Calculated properties

| crystal | system | method | remark | result |
|---|---|---|---|---|
| Ge-doped wurtzite Al0.67Sc0.33N with Ge on 6.25% of cation sites and charge-compensating vacancies on 2.08% of cation sites | zero stress, single Al28Sc16Ge3N48 SQS, monodomain state | r2SCAN+rVV10 | this method missed its lab check | piezoelectric charge constant d33 21.3 pm/V; piezoelectric charge constant d31 -7.3 pm/V; piezoelectric charge constant d15 -2.6 pm/V; film piezoelectric modulus d33,f under substrate clamping, along c 12.47 pm/V |
| Li-Al co-doped wurtzite ZnO with 8.33% Li and 8.33% Al on the cation sites | zero stress, single Zn40Li4Al4O48 SQS, monodomain state | hybrid DFT (HSE06) | the same calculation in r2SCAN+rVV10 missed its lab check | piezoelectric charge constant d33 10.1 pm/V; piezoelectric charge constant d31 -4.8 pm/V; piezoelectric charge constant d15 -9.3 pm/V; film piezoelectric modulus d33,f under substrate clamping, along c 5.52 pm/V |
| Al–Ga co-doped polar o-phase ZrO2 (Pca2_1) with Al on 3.12% and Ga on 3.12% of cation sites, compensated by vacancies on 1.56% of O sites | mechanically free, single Zr30AlGaO63 SQS, monodomain, long axis as 1, polarization as 3, sign of P taken from the fluorite reference | DFT (LDA) | not checked against measurements; functionals disagree widely | piezoelectric charge constant d33 -4.2 pm/V; film piezoelectric modulus d33,f under substrate clamping, along c -5.89 pm/V |
| polar orthorhombic (Pca21) ZrO2 with Al on 6.25% of the cation sites and Ta on 6.25% of the cation sites | mechanically free, single Zr28Al2Ta2O64 SQS, monodomain, long axis as 1, polarization as 3, sign of P taken from the fluorite reference | DFT-PBEsol | not checked against measurements | piezoelectric charge constant d33 -2.4 pm/V; piezoelectric charge constant d31 -5.4 pm/V; piezoelectric charge constant d32 -2.8 pm/V; piezoelectric charge constant d15 -5.4 pm/V; piezoelectric charge constant d24 11.7 pm/V; film piezoelectric modulus d33,f under substrate clamping, along c -4.76 pm/V |
| wurtzite-type GaN with boron substituted on 16.7% of the cation sites | zero stress, single Ga40B8N48 SQS, monodomain state | DFT (r2SCAN) | the same calculation in r2SCAN+rVV10 missed its lab check; functionals disagree widely | piezoelectric charge constant d33 0.4 pm/V; film piezoelectric modulus d33,f under substrate clamping, along c 0.07 pm/V |
| Be-Sn co-doped wurtzite GaN with 4.17% Be and 4.17% Sn on the cation sites | zero stress, single Ga44Be2Sn2N48 SQS, monodomain state | DFT-PBEsol | the same calculation in r2SCAN+rVV10 missed its lab check | piezoelectric charge constant d33 2.8 pm/V; piezoelectric charge constant d31 -1.5 pm/V; piezoelectric charge constant d15 -3.2 pm/V; film piezoelectric modulus d33,f under substrate clamping, along c 2.03 pm/V |
| polar o-phase of ZrO2 (Pca2_1) with Ge substituting 3.12% of the cations and 3.12% of the O sites left vacant without charge compensation | mechanically free, single Zr31GeO62 SQS, monodomain, long axis as 1, polarization as 3, sign of P taken from the fluorite reference | DFT (r2SCAN) | not checked against measurements | piezoelectric charge constant d33 -1.9 pm/V; piezoelectric charge constant d31 -3.6 pm/V; piezoelectric charge constant d32 -3.8 pm/V; piezoelectric charge constant d15 -3.6 pm/V; piezoelectric charge constant d24 8.9 pm/V; film piezoelectric modulus d33,f under substrate clamping, along c -4.17 pm/V |
| wurtzite AlN with Mg on 25% of the cation sites and Zr on 25% of the cation sites, with the dopants filling adjacent basal planes in turn | stress-free, Al24Mg12Zr12N48 cell, single domain | hybrid DFT (HSE06) | the same calculation in r2SCAN+rVV10 missed its lab check | piezoelectric charge constant d33 11.8 pm/V; piezoelectric charge constant d31 -5.0 pm/V; piezoelectric charge constant d15 -6.7 pm/V; film piezoelectric modulus d33,f under substrate clamping, along c 6.75 pm/V |
| polar orthorhombic ZrO2 (space group Pca2_1) with 12.5% of the cations replaced by Gd and 6.25% of the anions replaced by F | mechanically free, single Zr28Gd4O60F4 SQS, monodomain, long axis as 1, polarization as 3, sign of P taken from the fluorite reference | r2SCAN+rVV10 | not checked against measurements | piezoelectric charge constant d33 -2.5 pm/V; piezoelectric charge constant d31 -2.0 pm/V; piezoelectric charge constant d32 -2.4 pm/V; piezoelectric charge constant d15 -2.3 pm/V; piezoelectric charge constant d24 8.6 pm/V; film piezoelectric modulus d33,f under substrate clamping, along c -4.05 pm/V |
| wurtzite AlN with Sb on 25% of the cation sites | stress-free, one quasi-random Al36Sb12N48 cell, single domain | hybrid DFT (HSE06) | the same calculation in r2SCAN+rVV10 missed its lab check | piezoelectric charge constant d33 0.5 pm/V; piezoelectric charge constant d31 0.5 pm/V; piezoelectric charge constant d15 -2.2 pm/V; film piezoelectric modulus d33,f under substrate clamping, along c 0.88 pm/V |
| Be-Ti co-doped wurtzite GaN with 12.5% Be and 12.5% Ti on the cation sites | zero stress, single Ga36Be6Ti6N48 SQS, monodomain state | DFT (r2SCAN) | the same calculation in r2SCAN+rVV10 missed its lab check | piezoelectric charge constant d33 3.9 pm/V; piezoelectric charge constant d31 -1.6 pm/V; piezoelectric charge constant d15 -1.7 pm/V; film piezoelectric modulus d33,f under substrate clamping, along c 2.89 pm/V |
| B-La co-doped wurtzite AlN with 8.33% B and 8.33% La on the cation sites | zero stress, single Al40B4La4N48 SQS, monodomain state | DFT (r2SCAN) | the same calculation in r2SCAN+rVV10 missed its lab check | piezoelectric charge constant d33 7.3 pm/V; piezoelectric charge constant d31 -3.1 pm/V; piezoelectric charge constant d15 -4.5 pm/V; film piezoelectric modulus d33,f under substrate clamping, along c 5.11 pm/V |
| polar orthorhombic (Pca21) ZrO2 with Sr on 3.12% of the cation sites and W on 3.12% of the cation sites | mechanically free, single Zr30SrWO64 SQS, monodomain, long axis as 1, polarization as 3, sign of P taken from the fluorite reference | DFT-PBEsol | not checked against measurements | piezoelectric charge constant d33 -2.8 pm/V; piezoelectric charge constant d31 -4.4 pm/V; piezoelectric charge constant d32 -2.6 pm/V; piezoelectric charge constant d15 -3.7 pm/V; piezoelectric charge constant d24 10.5 pm/V; film piezoelectric modulus d33,f under substrate clamping, along c -5.00 pm/V |
| wurtzite AlN:Sc with 33.3% cation substitution and Sc columns running along the c axis | Al32Sc16N48 supercell, cell relaxed to zero stress, no domain walls | DFT-PBEsol | - | piezoelectric charge constant d33 23.6 pm/V; piezoelectric charge constant d31 -8.6 pm/V; piezoelectric charge constant d15 -2.8 pm/V; film piezoelectric modulus d33,f under substrate clamping, along c 12.47 pm/V |
| wurtzite GaN with Zn on 12.5% of the cation sites and Si on 12.5% of the cation sites | stress-free, one quasi-random Ga36Zn6Si6N48 cell, single domain | DFT-PBEsol | the same calculation in r2SCAN+rVV10 missed its lab check | piezoelectric charge constant d33 2.7 pm/V; piezoelectric charge constant d31 -1.5 pm/V; piezoelectric charge constant d15 -3.3 pm/V; film piezoelectric modulus d33,f under substrate clamping, along c 1.92 pm/V |
| wurtzite ZnO with Mg on 16.7% of the cation sites | stress-free, one quasi-random Zn40Mg8O48 cell, single domain | DFT-PBEsol | the same calculation in r2SCAN+rVV10 missed its lab check | piezoelectric charge constant d33 12.9 pm/V; piezoelectric charge constant d31 -6.3 pm/V; piezoelectric charge constant d15 -12.7 pm/V; film piezoelectric modulus d33,f under substrate clamping, along c 6.38 pm/V |